Calculated properties

When SrSeS (#46) is calculated with HSE06, the calculated bandgap energy is 1.88 eV.

When Ge3Sb2As2Te3 (P1) is calculated with vdW-DF3-opt2, the net magnetization is 0.00 μ_B/atom.

When Ca₅YIr₂ (#13) is calculated with r²SCAN, the q_Bader(Ir) is -3.19 e.

When Rb₃Ru₄P₅ (#229) is calculated with r²SCAN+rVV10, the E_f is -0.58 eV atom⁻¹.

We ran r²SCAN on NiRh2S4 (Fd-3m) and found that its ρ_calc is 5.78 g/cm3, its energy relative to the most stable decomposition products is -4 meV atom⁻¹, its E_coh is 4.50 eV atom⁻¹ and its DOS(EF) is 0.55 per eV per atom.

We ran r²SCAN on GdMg₄Cu₂Au₂ (#139) and found that its rigidity modulus is 29 GPa and its Young's modulus is 77 GPa.

When Tl₂TeCl₆ (#225) is calculated with PBE, the calculated bandgap energy is 2.57 eV.

We ran PBE on CsMnFeS₃ (#20) and found that its ρ_calc is 3.49 g/cm3, its energy relative to the most stable decomposition products is -25 meV atom⁻¹ and its E_coh is 3.97 eV atom⁻¹.